Formula, Symmetry, Functional, H adsorption energy (HSE06) [eV]
Bi2TeO6(131) surface, "Cmce, orthorhombic", the study of adsorption in HSE06 (starting from r²SCAN's structures), -1.68
Cd2CaTeO6(010) surface, "Pc, monoclinic", the study of adsorption in HSE06 (starting from r²SCAN's structures), -1.72